DFT results

Task: estimate the HISS result for a C dangling bond (backed by three Si) with added OH near the interface of SiO2 on the polar faces of 4H-SiC (1.0 Å deep in 4H-SiC, interface 2, C-face (000-1) 4H-SiC/SiO2) (remark: one site in one model; the site was built around H, so may be tight; a lower structure may be missing; not checked against measurements).
Answer: passivation reaction energy (negative if exothermic) exchanging atoms with O2 molecules and H2 molecules (Fermi level at mid-gap of 4H-SiC) -2.77 eV and passivation reaction energy (negative if exothermic) from H2O, releasing 1/2 H2 (Fermi level at mid-gap of 4H-SiC) -0.01 eV

Task: estimate the HSE result for a Si dangling bond (backed by one Ge, one O and one Si) with added OH near the interface of HfO2/SiO2 on Si0.5Ge0.5(001) strained to Si (0.6 Å into the Si0.5Ge0.5 from interface 1, the upper (001) face of Si0.5Ge0.5 against SiO2) (remark: one site in one model; the site was built around H, so may be tight; a lower structure may be missing; not checked against measurements).
Answer: passivation reaction energy (negative if exothermic) exchanging atoms with O2 molecules and H2 molecules (Fermi level at mid-gap of Si0.5Ge0.5) -4.46 eV and passivation reaction energy (negative if exothermic) from H2O, releasing 1/2 H2 (Fermi level at mid-gap of Si0.5Ge0.5) -1.84 eV

Task: estimate the HISS result for an O dangling bond (backed by one Si) with added OH near the interface of SiO2 on Si(001) (d_int = 4.0 Å (in a-SiO2, from interface #1)) (remark: one site in one model; the site was built around H, so may be tight; a lower structure may be missing; not checked against measurements).
Answer: passivation reaction energy (negative if exothermic) exchanging atoms with O2 molecules and H2 molecules (Fermi level at mid-gap of Si) -0.52 eV and reaction energy ΔE of defect + H2O → passivated defect + 1/2 H2 (Fermi level at Si midgap, negative when exothermic) 2.24 eV

Q: What does HSE give for an As dangling bond (backed by one As, one Ga and one In) with added OH near the interface of Al2O3 on As-terminated In0.5Ga0.5As(001) (depth 0.9 Å in the In0.5Ga0.5As, upper As-terminated (001) face against Al2O3, interface 1) (remark: one site in one model; the site was built around H, so may be tight; a lower structure may be missing; the passivant doesn't stay bonded at the defect; the defect moves or rebonds away from this site; not checked against measurements)?
A: The passivation reaction energy (negative if exothermic) exchanging atoms with O2 molecules and H2 molecules (Fermi level at mid-gap of In0.5Ga0.5As) is -3.34 eV and the passivation reaction energy (negative if exothermic) from H2O, releasing 1/2 H2 (Fermi level at mid-gap of In0.5Ga0.5As) is -0.72 eV.